DFT results

| crystal | symmetry | case | theory | remark | result |
|---|---|---|---|---|---|
| sapphire (aluminum(III) oxide) | - | vanadium at the Al position, charge +1, spin 1/2, about C1 symmetry, nucleus: O with 3 Al at 1.87 to 2.00 Å and 1 V at 1.91 Å, 1.91 Å from the atom with the most spin | r2SCAN on HSE06 geometries | - | ¹⁷O nuclear quadrupole coupling e²Qq/h 2.83 MHz; ∫(ρ↑ − ρ↓) dV over the atom's Voronoi cell 0.031 electrons |
| magnesium monoxide | Fm-3m | Mg vacancy complexed with N at the O position, charge -1, spin 1, about C2v symmetry, nucleus: O with 6 Mg at 2.09 to 2.11 Å, 3.01 Å from the atom with the most spin, mean of 2 alike | DD-PBE0 on HSE06 geometries | the sign means little, as η is near 1 | ¹⁷O nuclear quadrupole coupling e²Qq/h -0.30 MHz |
| monoclinic HfO2 | P21/c | La on Hf's site next to Ta on Hf's site, charge +1, spin 1/2, about C1 symmetry, nucleus: O with 1 O at 2.09 Å and 4 Hf at 2.21 to 2.49 Å, 2.09 Å from the atom with the most spin | r2SCAN on HSE06 geometries | - | ¹⁷O nuclear quadrupole coupling e²Qq/h -6.59 MHz; ∫(ρ↑ − ρ↓) dV over the atom's Voronoi cell 0.441 electrons |
| m-zirconium(IV) oxide | - | O vacancy complexed with Ge at the Zr position, charge +1, spin 1/2, on the O site with 3 Zr at a mean 2.09 Å, about C1 symmetry, nucleus: O with 1 Ge at 2.09 Å and 3 Zr at 2.15 to 2.29 Å, 2.09 Å from the atom with the most spin | r2SCAN on HSE06 geometries | this charge is never the stable one | ¹⁷O nuclear quadrupole coupling e²Qq/h -2.77 MHz; ∫(ρ↑ − ρ↓) dV over the atom's Voronoi cell 0.102 electrons |
| HfZrO4 | Pc | Al on Hf's site next to W on Hf's site, polar orthorhombic phase, Hf and Zr in alternate (001) planes, charge -1, spin 1, about C1 symmetry, nucleus: O with 1 W at 2.09 Å, 2 Zr at 2.14 to 2.29 Å and 1 Hf at 2.25 Å, 2.09 Å from the atom with the most spin | DD-PBE0 on HSE06 geometries | the sign means little, as η is near 1 | ¹⁷O nuclear quadrupole coupling e²Qq/h 1.52 MHz |
| bixbyite diindium trioxide | - | P at the O position, charge +2, spin 1/2, about C1 symmetry, nucleus: O with 1 P at 1.61 Å and 2 In at 2.25 to 2.26 Å, 1.61 Å from the atom with the most spin | r2SCAN on HSE06 geometries | this charge is never the stable one | ¹⁷O nuclear quadrupole coupling e²Qq/h 6.15 MHz; ∫(ρ↑ − ρ↓) dV over the atom's Voronoi cell 0.106 electrons |
| zircon (ZrSiO4) | - | H interstitial complexed with P at the Si position, charge -1, spin 1/2, about C1 symmetry, nucleus: O with 1 P at 1.58 Å and 2 Zr at 2.25 to 2.36 Å, 2.36 Å from the atom with the most spin | r2SCAN on HSE06 geometries | this charge is never the stable one | ¹⁷O nuclear quadrupole coupling e²Qq/h -5.87 MHz; ∫(ρ↑ − ρ↓) dV over the atom's Voronoi cell 0.031 electrons |
| wurtzite zinc monoxide | - | Li interstitial complexed with N at the O position, charge +1, spin 1/2, about Cs symmetry, nucleus: O with 4 Zn at 1.93 to 2.00 Å, 3.14 Å from the atom with the most spin | r2SCAN on HSE06 geometries | - | ¹⁷O nuclear quadrupole coupling e²Qq/h 0.44 MHz; ∫(ρ↑ − ρ↓) dV over the atom's Voronoi cell 0.048 electrons |
| β-gallium sesquioxide | C2/m | S at the O position complexed with In at the Ga position, charge +1, spin 1/2, on the O site with 3 Ga at a mean 1.91 Å and the Ga site with 6 O at a mean 2.00 Å, about C1 symmetry, nucleus: O with 3 Ga at 1.88 to 2.06 Å and 1 In at 2.18 Å, 3.05 Å from the atom with the most spin | r2SCAN on HSE06 geometries | this charge is never the stable one | ¹⁷O nuclear quadrupole coupling e²Qq/h -2.08 MHz; ∫(ρ↑ − ρ↓) dV over the atom's Voronoi cell 0.027 electrons |
| indium gallium zinc oxide | P2/m | Mg at the Zn position complexed with Li at the Zn position, Ga and Zn ordered in rows, charge +1, spin 1, about Cs symmetry, nucleus: O with 1 Ga at 1.92 Å, 1 Li at 1.99 Å and 1 Zn at 2.04 Å, with the most spin, mean of 2 alike | r2SCAN on HSE06 geometries | - | ¹⁷O nuclear quadrupole coupling e²Qq/h -11.6 MHz; ∫(ρ↑ − ρ↓) dV over the atom's Voronoi cell 0.742 electrons |
| low quartz (silicon(IV) oxide) | - | Si vacancy complexed with S at the O position, charge -1, spin 1/2, about C1 symmetry, nucleus: O with 1 Si at 1.58 Å, 2.22 Å from the atom with the most spin | r2SCAN on HSE06 geometries | this charge is never the stable one | ¹⁷O nuclear quadrupole coupling e²Qq/h -5.03 MHz; ∫(ρ↑ − ρ↓) dV over the atom's Voronoi cell 0.281 electrons |
| cubic yttrium sesquioxide | Ia-3 | H interstitial complexed with Ca at the Y position, charge -1, spin 1/2, on the Y site with 6 O at a mean 2.28 Å, about C1 symmetry, nucleus: O with 1 H at 2.09 Å, 3 Y at 2.24 to 2.32 Å and 1 Ca at 2.38 Å, 2.09 Å from the atom with the most spin | r2SCAN on HSE06 geometries | this charge is never the stable one | ¹⁷O nuclear quadrupole coupling e²Qq/h -3.14 MHz; ∫(ρ↑ − ρ↓) dV over the atom's Voronoi cell 0.205 electrons |